Simulation summary

[RPBE molecular dynamics] SiC in #216, PKA on the C sublattice, primary knock-on atom with 4 bonds to silicon, 0 K simulation cell of 184 atoms, launched roughly 3° off [100] and 52° from head-on toward a bonded neighbor, launch line passing 0.2 Å from the carbon atom 4.3 Å ahead (remark: not checked against measurements): threshold displacement energy (for any lasting damage) = 16.4 eV
[GGA-PBEsol] Cu adatom on Mo(110) (remark: the same calculation in r2SCAN+rVV10 missed its lab check on metal adatoms): adsorption energy from the free atom (negative if bound) = -3.727 eV